First-principles data

monoclinic Y3Sc4 (#12); r2SCAN; first-neighbor distance r(Sc–Sc) 3.26 angstrom; shortest Y–Sc distance 3.36 angstrom
tetragonal Rb2Sc2As2O (#139); r2SCAN+rVV10; G-modulus 26.5 GPa; modulus of elasticity 65.5 GPa; Poisson's ratio σ 0.24; mass density 4.21 g/cm3; bulk modulus (K) 34.9 GPa; universal elastic anisotropy index 3.6
orthorhombic La3RuGa (#62); r2SCAN; calculated energy band gap 0.00 eV
tetragonal ScCrRu4Ga2 (#123), 99Ru Mössbauer resonance; r2SCAN; isomer shift at Ru nuclei with respect to a metallic Ru absorber -0.37 mm/s; electric quadrupole interaction parameter eQV_zz for ruthenium -0.16 mm/s; electric field gradient (EFG) Vzz at ruthenium nuclei -2.12 ×10²¹ V/m²; asymmetry parameter of the electric field gradient at Ru 0.88
cubic FePt6Cu (#225); r2SCAN; bulk modulus B0 246 GPa
orthorhombic InCrBr4 (#66); r2SCAN+U+rVV10; calculated energy band gap 0.00 eV
orthorhombic LaAuTeS (#57); r2SCAN+rVV10; hole effective mass along a 0.39 mₑ; b-axis hole effective mass 0.92 mₑ; hole effective mass along [001] 2.8 mₑ
hexagonal Sc3ZnAl3Ge2 (#189); r2SCAN; average Sc Bader charge 1.46 e; average Zn Bader charge -2.08 e; average Al Bader charge 0.82 e; average Ge Bader charge -2.39 e
rhombohedral Sr2Cu12Zn5 (#166); r2SCAN; mean Bader basin volume V_Bader of Sr 17.3 Å^3; mean Bader basin volume V_Bader of Cu 14.9 Å^3; mean Bader basin volume V_Bader of Zn 13.5 Å^3
Sc4AsP2S (P2/m); r2SCAN; G-modulus 70.8 GPa; modulus of elasticity 172 GPa; Poisson's ratio σ 0.21; mass density 3.82 g/cm3; bulk modulus (K) 100 GPa; universal elastic anisotropy index 0.28
V2MnRh3 (Cmmm); r2SCAN; G-modulus 99.5 GPa; modulus of elasticity 257 GPa; Poisson's ratio σ 0.29; mass density 9.46 g/cm3; bulk modulus (K) 202 GPa; universal elastic anisotropy index 0.88
monoclinic CsAc(TeO3)2 (#15); r2SCAN; shortest Te–O distance 1.86 angstrom; shortest Ac–O distance 2.56 angstrom; shortest Cs–O distance 3.01 angstrom